DFT results

We ran EAM (force field) on Pd4AuCu (P4/mmm) and found that its volume per atom is 14.7 Å³/atom.